DFT (PBEsol) run on Mg₃TaN₃F (Pm3̄m, #221) finished: V/N = 10.1 Å^3/atom
r2SCAN+rVV10 run on HfZrSe₂S₄ (Pm, #6) finished: density = 5.33 g/cm^3, formation energy with respect to competing phases = 14 meV atom⁻¹, atomization energy per atom = 5.16 eV/atom
DFT (r2SCAN) run on Ta₂VRe₂ (I4/mmm, #139) finished: V/N = 15.6 Å^3/atom
r2SCAN+rVV10 run on Sr₃ThTl₂Pb₆ (P3̄m1, #164) finished: density = 9.06 g/cm^3, atomization energy per atom = 3.38 eV/atom, density of states at the Fermi level = 0.066 per eV per atom
r2SCAN+rVV10 run on CaZnSnP₂ (P6₃mc, #186) finished: density = 4.21 g/cm^3, formation energy with respect to competing phases = 37 meV atom⁻¹, atomization energy per atom = 3.58 eV/atom
DFT (r2SCAN) run on Au₄Hg₃Zn (P4/mmm, #123) finished: E_form = 0.01 eV/atom
hybrid DFT (HSE06) run on SnSb2Te4 (R-3m) finished: theoretical direct gap Eg^dir = 0.46 eV
r2SCAN+rVV10, averaged at 300 K run on NaAgGaAlO4 (P2/m) finished: average hole effective mass = 2.88 mₑ
hybrid DFT (HSE06) run on LiCa7Y2BiS4F16 (I4mm) finished: theoretical direct gap Eg^dir = 1.11 eV
r2SCAN+rVV10 run on Lu₃Pd₇Au₂ (P4/mmm, #123) finished: incompressibility = 158 GPa
derived from perturbation theory for the dielectric response (r2SCAN) run on Pb₃Bi₂Te₆ (P3₁12, #151) finished: average Born effective charge of Bi = 8.25 e, maximum principal refractive index n_max = 5.28
DFT (r2SCAN) run on yttrium oxyfluoride (YOF) (P4/n, #85) finished: net magnetic moment μ = 0.00 Bohr magnetons per atom
DFT (r2SCAN) run on K₂SrV₄O₁₂ (P4/nbm, #125) finished: r2SCAN-calculated ε_inf = 3.08
DFT (r2SCAN) run on CaRe₂N₄ (Pnnm, #58) finished: G = 122 GPa, E = 305 GPa
hybrid DFT (HSE06) run on BiAsO3 (P21/m) finished: theoretical direct gap Eg^dir = 3.11 eV, density = 7.23 g/cm^3, formation energy with respect to competing phases = 55 meV atom⁻¹
DFT (r2SCAN) run on Al₆WO₁₂(0001) (R3̄, #148) finished: E_surf = 0.59 J m-2
DFT (r2SCAN) run on Pb₃Sb₄O₉(32̄1̄2) (R3, #146) finished: E_surf = 0.31 J m-2
DFT (r2SCAN) run on Ti₂V₂AlC₃ MAX phase(101̄1) finished: E_surf = 2.41 J m-2
r2SCAN+U run on AlCrO₂(OH)₂ (Pm, #6) finished: G = 133 GPa, E = 321 GPa
DFT (r2SCAN) run on Y₂ThGe₄Si₈O₄(101̄4) (R3̄m, #166) finished: E_surf = 1.29 J m-2
DFT (r2SCAN) run on LiAlGe₂Si₅As₂ (C2/m, #12) finished: G = 36 GPa, E = 90 GPa
r2SCAN with independent particles and HSE06's gap, where absorption reaches 1 per μm run on NaB3Se5 (Pna21), gap: HSE06, wavelength: 589, thickness: 500 (remark: by direct transitions alone, 0.10 eV above the indirect gap) finished: photon energy at which the absorption coefficient reaches 1 μm⁻¹ = 3.30 eV
DFT (r2SCAN) run on KNaPtTe (Pmmn), (010) surface finished: ionization energy = 1.35 eV
DFT (r2SCAN) run on Rb₁₂BaSn₅I₁₂ (P3m1, #156) finished: net magnetic moment μ = 0.00 Bohr magnetons per atom